GaB2P3 (P3m1, #156) by r2SCAN → calculated electronic band gap 0.28 eV
Mg2TiO4 (P-3m1, #164), on the lattice of Mg2SiO4 by PBE0 → calculated electronic band gap 6.94 eV
WMo3S3Te5 (Pm, #6), at 4 GPa by PBE0@PBE → calculated electronic band gap 1.52 eV
Pt5Al3 (Pbam, #55), +2.4% biaxial strain in the (001) plane by PBEsol → calculated electronic band gap 0.00 eV
HfNbN2 (C2/m, #12), R-3m order by LDA → calculated electronic band gap 0.00 eV
AlSbO4 (P3221) by PBEsol → calculated electronic band gap 2.64 eV
ScTaInC (P-6m2, #187), P-6m2 order with 33% unlike pairs by PBE → calculated electronic band gap 0.00 eV
Mg4S2SeTe (P3m1, #156), -4.5% biaxial strain in the (0001) plane by HSE06@PBE → calculated electronic band gap 1.65 eV
RbKAl2F8 (Cmmm, #65) by PBEsol → calculated electronic band gap 6.99 eV
Sr2HfZrO6 (P4/m, #83) by PBEsol → calculated electronic band gap 3.40 eV
MgCd3Cu2O6 (P3m1, #156) by r2SCAN → calculated electronic band gap 0.00 eV
α-cristobalite SiO2, -1% uniaxial strain along [110] by PBE → calculated electronic band gap 5.48 eV; vs expt.: unstrained SiO2 (phase not stated): band gap = 9.0 eV (300 K)
CdSnSTe (Amm2) by HSE06 → calculated electronic band gap 0.00 eV
NaInCl4 (R-3m, #166) by HSE06@PBE → calculated electronic band gap 2.96 eV
HfC (P63mc, #186) by LDA+SOC → calculated electronic band gap 0.63 eV
InGa3Sb2N6 (P3m1) by PBE → calculated electronic band gap 0.00 eV
Cu2InGaO4 (P-3m1), +2.4% biaxial strain in the (0001) plane by GW (G0W0@PBEsol) → calculated electronic band gap 1.32 eV
WSe3 (P-421m, #113) by GFN1-xTB (tight binding) (remark: doubtful: it relaxed to a cell whose proportions differ from the given one's by over 8%) → calculated electronic band gap 0.52 eV
SrMnOTe (Cmcm) by HSEsol → calculated electronic band gap 0.00 eV
LaLuCO (R3m, #160), -3% uniaxial strain along [0001] by PW91 → calculated electronic band gap 0.00 eV
CoPdNi2Ge4 (Pm, #6), -1.5% uniaxial strain along [100] by PBE → calculated electronic band gap 0.00 eV
SnSi3C2Ge2 (Pmm2), +3% biaxial strain in the (001) plane by GFN1-xTB (tight binding) (remark: doubtful: it relaxed to a cell whose proportions differ from the given one's by over 8%) → calculated electronic band gap 0.00 eV
Al3PAs2 (P3m1, #156), on the lattice of Ga3PAs2 by LDA → calculated electronic band gap 1.32 eV
PbMg4S5 (I4/mmm, #139) by LDA (remark: doubtful: the gap is so narrow that the bands may be crossed or inverted) → calculated electronic band gap 0.12 eV
HfZrSe4 (Pc, #7), on the lattice of HfVSe4 by PBEsol → calculated electronic band gap 0.24 eV
Ge4SSe2Te (Cm, #8) by LDA → calculated electronic band gap 0.82 eV
Cd6ZnSeTe6 (Cm, #8) by PBEsol → calculated electronic band gap 0.47 eV
SnSi6Ge7 (C2, #5), -0.5% biaxial strain in the (100) plane by HSE06@PBE → calculated electronic band gap 1.01 eV
Al2InGaO6 (P-6m2) by PBEsol → calculated electronic band gap 1.80 eV
Zn2SeTe (P1, #1) by r2SCAN → calculated electronic band gap 1.50 eV; vs expt.: ZnSe0.5Te0.5 (alloy, F-43m): band gap = 2.12 eV
Cu (Fm-3m) by revPBE → calculated electronic band gap 0.00 eV; vs expt.: band gap = 0 eV (a metal, no gap)
Pb2TiSnO6 (Pmm2, #25) by r2SCAN0 → calculated electronic band gap 4.19 eV